First-principles data

4H-SiC, fluorine-on-carbon substitution neighboring a scandium-on-silicon substitution, 4H crystal, complex on hexagonal (h) silicon and cubic (k) carbon sites, Q = -1, electron spin 1/2, roughly Cs geometry by HSE06 hybrid DFT -> net spin on all the C atoms 0.20 electrons, net spin on all the F atoms 0.05 electrons, net spin on all the Sc atoms 0.21 electrons, net spin on all the Si atoms 0.53 electrons